At the r2SCAN meta-GGA level, C3TaTi5 (C2/m, monoclinic) shows a shear modulus of 124 GPa and a Young's modulus E of 309 GPa. According to r2SCAN+rVV10, the (11-22) BCd4H4I7 surface (P3m1, trigonal) (remark: perhaps lowered by a distortion) has a surface energy σ of 0.2 J m⁻². At the r2SCAN meta-GGA level, BiHf2NaO6 (R3, rhombohedral) shows a bulk modulus K of 121 GPa. According to r2SCAN meta-GGA, Ba3O9PdRu2 (P63/mmc, hexagonal) has a bulk modulus K of 113 GPa.